Simulation summary

According to PBEsol, N diffusion along the (10-13)[1-210] symmetric tilt grain boundary in hcp Ru (remark: the same calculation in r2SCAN missed its lab check) has an interstitial N E_m ∥ [1-210] of 1.42 eV and an interstitial N E_m ∥ [30-3-2] of 2.28 eV. At the PBEsol level, N diffusion along the coincidence interface of Rh(111) with O-terminated α-quartz SiO2(0001) (matched at 13:4 surface cells, rotated by 13.9°, SiO2 strained by -1.5% and -1.5%) (remark: the same calculation in r2SCAN missed its lab check; an idealized interface; some host atoms leave their sites in the lowest form) shows an interstitial N E_m ∥ [-101] of 0.90 eV and an interstitial N E_m ∥ [1-21] of 0.90 eV.